Calculated properties

At the DFT (PBEsol) level, Rb2SiH6 (Fm-3m) shows a shear modulus (Hill average) of 10.83 GPa, a Young's modulus (Hill average) of 27.33 GPa, an elastic constant C11 of 32.72 GPa, an elastic constant C12 of 12.31 GPa and an elastic constant C44 of 11.27 GPa.